Formula	System	Functional	Remark	0 K thermochemical threshold energy [eV]
the gas-phase dissociative electron attachment e⁻ + AlCl2(iPr-amd) → AlCl2 + iPr-amd⁻	iPr-amd: N,N'-diisopropylacetamidinato	B2GP-PLYP-D3(BJ)//ωB97X-D3(BJ)	not checked against measurements	3.60